DFT results

When a (100)-oriented β-gallia surface (film thickness 6.1 Å) is calculated with PBE, the average distance from each atom to its closest neighbor is 1.888 angstrom, the extent of the slab's atomic coordinates along the surface normal is 4.157 angstrom and the closest atom–atom distance is 1.872 angstrom.
We ran PBEsol on Cr4Mo3WN8 in P-3m1 (remark: doubtful) and found that its V/N is 9 Å^3/atom.
When a (100)-oriented γ-CuTi-type ZrAg surface (film thickness 3.4 Å) is calculated with PBEsol, the vacuum work function is 3.6 eV.
When a (100)-oriented NbWMoSi6 surface in Fmm2 (film thickness 4.6 Å) is calculated with PBEsol, the surface energy γ is 2.3 J/m^2.
When ScGe2SbS5 in P3m1 is calculated with LDA, the theoretical band gap Eg is 0.8 eV.
When the (001) surface of pyrite-type NiS2 in Pa-3 (11.0 Å film) is calculated with PBEsol, the surface energy γ is 0.3 J/m^2.
We ran PBE on the (0001) surface of ilmenite-type ZnSnO3 in R-3 (19.1 Å film) and found that its surface energy γ is 0.3 J/m^2.
When a (110)-oriented AuAlGa surface in F-43m (film thickness 4.3 Å) is calculated with r2SCAN+D3(BJ) (remark: doubtful: it includes the strain energy of another functional's geometry), the surface energy γ is 1.2 J/m^2.
We ran PBEsol on a neutral Fe-site vacancy in FeNi in R-3m (32-site supercell) and found that its mean outward NN displacement Δr around the defect is -0.037 angstrom and its largest displacement of a host atom is 0.051 angstrom.
When a sheet of BiSb3Se2TeS3 is calculated with PBE (remark: doubtful), the electron affinity χ is 4.5 eV.
When an ultrathin sheet of tantalum(IV) sulfide (TaS2) is calculated with PBEsol, the vacuum work function is 5.2 eV.
When the (010) surface of InBr in Cmcm (6.0 Å film) is calculated with HSE06, the E_vac − E_VBM is 5.3 eV.
We ran PBEsol on Sc2CuGeN4 in P-6m2 and found that its electronic density of states near the Fermi level (within about 0.2 eV) is 0.435 states/eV per atom.
When a (11-20)-oriented ordered Mg0.5Zn0.5O surface in P3m1 (film thickness 8.2 Å) is calculated with LDA (remark: doubtful: it includes the strain energy of another functional's geometry), the surface energy γ is 1.3 J/m^2.
When a (11-20)-oriented ordered Cs0.5Rb0.5H surface in R-3m (film thickness 8.8 Å) is calculated with HSE06@PBE, the electron affinity χ is 0.8 eV.
We ran PBE on a neutral Ir vacancy in IrO2 in P42/mnm (24-atom cell, O-rich) (remark: doubtful: it includes the strain energy of another functional's geometry) and found that its E_f is 0.0 eV.
When a film with its surfaces parallel to the (001) planes of CaBi2 (thickness ~9 Å, La replacing the outermost Ca atoms) is calculated with vdW-DF-cx (remark: doubtful), the electronic density of states near the Fermi level (within about 0.2 eV) is 0.546 states/eV per atom.
We ran PBEsol on a neutral Sn self-interstitial in ordered Sn0.25Si0.75 in R-3m (32-atom host supercell, Sn-rich regime) and found that its E_f is 2.7 eV.
When the (100) surface of ThSb2 in P4/nmm (6.5 Å film) is calculated with r²SCAN, the surface energy γ is 1.1 J/m^2.
We ran rev-vdW-DF2 on an ultrathin sheet of boron nitride (BN) in P-6m2 (1 monolayer) and found that its hole effective mass (harmonic mean over directions) is 0.645 m_e.
We ran r²SCAN on a (010)-oriented IrCu5Al4 surface in C2/m (film thickness 8.0 Å) and found that its vacuum work function is 4.8 eV.
We ran MACE-MPA-0 (machine-learned potential) on Si on the B site in calcite-type aluminum orthoborate (1 out of 8) and found that its substitution energy is 0.7 eV.
When silicon (Si) is calculated with PBE, the theoretical band gap Eg is 0.6 eV. Measurements on Si (Fd-3m) find a band gap of 1.1 eV (bulk).
We ran PBE on Al substituting for Si (next to 3 Ge and 1 Si) in SnSi3Ge4 in P3m1 (1 in 12) and found that its electronic density of states near the Fermi level (within about 0.4 eV) is 0.098 states/eV per atom.
When a neutral Ni-on-Se antisite defect in hexagonal nickel(II) selenide (32-site supercell) is calculated with r²SCAN, the electronic density of states near the Fermi level (within about 0.4 eV) is 0.755 states/eV per atom.
We ran PBE0@PBE on an ultrathin sheet of BiSbTe3 in R3m (1 monolayer) (remark: doubtful) and found that its electron affinity χ is 3.8 eV.
We ran LDA on SnSi5 in P3m1 (remark: doubtful: it includes the strain energy of another functional's geometry) and found that its ΔHf is 0.1 eV atom⁻¹.
We ran HSE06 on a sheet of InSbSe3 and found that its E_vac − E_VBM is 5.7 eV.
When H on the O site (site 2 of 6) in TaNbO5 in P2/m (1 out of 20) is calculated with PBEsol, the total spin magnetic moment of the cell is 1 Bohr magnetons and the max. atomic spin moment ms is 0.110 Bohr magnetons.
We ran PBE on YSc2AlN4 in P2/m and found that its hole effective mass (harmonic mean over directions) is 0.334 m_e, its arithmetic mean of the Voigt and Reuss shear moduli is 125.8 GPa, its Hill-averaged Young's modulus is 308.1 GPa, its highest Γ-point phonon frequency of the simulation cell is 671.3 cm^-1, its Poisson's ratio νH in the Hill approximation is 0.225 and its isotropic aggregate VP is 8.746 km s⁻¹.
We ran PBEsol on a (10-10)-oriented BaSr2O3 surface in P-3m1 (film thickness 9.6 Å) and found that its surface energy γ is 1.3 J/m^2.
We ran r²SCAN on Zr2CN in R-3m and found that its electronic density of states near the Fermi level (within about 0.2 eV) is 0.236 states/eV per atom and its mean magnitude of the group velocity on the Fermi surface is 8.654 10⁵ m/s.